Computed values

crystal  space group  functional  result
NiAl₃ intermetallic  Pnma, No. 62  r²SCAN  mean on site force constant (Ni) 165 N/m; mean on site force constant (Al) 118 N/m
zirconium palladium nitride Zr₄Pd₂N  Fd3̄m, No. 227  r²SCAN  mean on site force constant (Zr) 161 N/m; mean on site force constant (Pd) 91 N/m; mean on site force constant (N) 154 N/m